Calculated properties

1. amorphous InGaZnO4 of low density (5.24 g/cm³), O atom (neighbours Ga at 1.84 Å (which has 4 O), Ga at 1.89 Å (4 O), Zn at 2.01 Å (5 O); 2.53 Å from the defect) at an O vacancy holding one H (charge -1; as H on metal; the missing O was bonded to 2 In and 1 Ga; nearest metals In at 1.6 Å, In at 2.0 Å, In at 2.9 Å, In at 3.5 Å and Ga at 3.5 Å): r2SCAN ΔSCF (remark: not checked against measurements; a learned potential made the glass; metals trap two of the electrons, and in HSE06 such forms are almost never as stable as charge +1; without the cell's charged background, about 0.2 eV higher per unit of positive charge) core-level O 1s binding-energy shift (relative to its element's mean in the defect-free film) 0.18 eV
2. dried amorphous SiO2 surface with strained, exposed Si and a free OH density of 1.4 nm⁻², O atom (bonded to H and P; accepting an H bond from O, donating an H bond to O; one of 2 alike) of intact adsorbed BuPO3H2, adsorbed at an areal density of 0.69/nm²: HSE06 ΔSCF on r2SCAN+rVV10 geometries (remark: not checked against measurements; one small patch, and a learned potential made the glass; the surface is metastable, as it has a lower form; at best metastable, as a reacted form is lower) core-level O 1s binding-energy shift (relative to O bonded to H and P in gaseous BuPO3H2) 0.02 eV
3. monoclinic HfO2 (space group P21/c), Rh_Hf, charge -1, atom: O with 3 Hf at 2.06 to 2.11 Å, 2.8 Å from the defect: r2SCAN ΔSCF (remark: such values missed their lab check) core-level O 1s binding-energy shift (relative to the same site in the perfect crystal) -0.93 eV, core-level O 1s binding-energy shift (relative to the mean over O's sites in the perfect crystal) -0.69 eV, initial-state part of the O 1s shift (relative to the same site in the perfect crystal) -0.92 eV, final-state (screening) part of the O 1s shift (relative to the same site in the perfect crystal) -0.01 eV
4. amorphous ternary oxide containing indium and gallium in a mole ratio of 1 to 5, O atom (of a hydroxyl; neighbours Ga at 2.07 Å (which has 5 O), In at 2.24 Å (6 O), In at 2.26 Å (6 O); H at 0.978 Å; 0.98 Å from the defect) at interstitial H (charge +1; as a hydroxyl; nearest metals In at 2.4 Å, Ga at 2.5 Å, In at 2.6 Å, Ga at 3.0 Å and Ga at 3.4 Å): r2SCAN ΔSCF (remark: a learned potential made the glass; without the cell's charged background, about 0.2 eV higher per unit of positive charge) core-level O 1s binding-energy shift (relative to its element's mean in the defect-free film) 1.14 eV
5. monoclinic ZrO2 (space group P21/c), F_O–V_Zr pair, charge -3, on the O site with 3 Zr at 2.05 to 2.16 Å, atom: O with 3 Zr at 2.04 to 2.17 Å, 2.5 Å from the defect: r2SCAN ΔSCF (remark: such values missed their lab check) core-level O 1s binding-energy shift (relative to the same site in the perfect crystal) -1.22 eV, core-level O 1s binding-energy shift (relative to the mean over O's sites in the perfect crystal) -1.00 eV, initial-state part of the O 1s shift (relative to the same site in the perfect crystal) -1.19 eV, final-state (screening) part of the O 1s shift (relative to the same site in the perfect crystal) -0.03 eV
6. wurtzite ZnO (space group P63mc), interstitial H next to interstitial H, charge 0, atom: O with 4 Zn at 1.96 to 2.01 Å, 2.2 Å from the defect: r2SCAN ΔSCF (remark: such values missed their lab check) core-level O 1s binding-energy shift (relative to the perfect crystal) -0.15 eV, initial-state part of the O 1s shift (relative to the perfect crystal) -0.13 eV, final-state (screening) part of the O 1s shift (relative to the perfect crystal) -0.02 eV